RbBaInP2 (P-4m2) was studied in DFT-LDA, where its V/N equals 37.3 Å³ per atom.
Within CHGNet 0.3.0 (machine-learned potential), SnGeO4 (Cmmm) (remark: without LO-TO splitting) is found to have a highest optical phonon frequency at Γ of 734 cm^-1.